Computed values

With HSE03, we obtain for ordered Mg0.75Hg0.25Te (P-43m) (remark: doubtful: it includes the strain energy of another functional's geometry) a MgTe–HgTe mixing energy (F-43m endmembers as reference) of 6.056 meV per atom.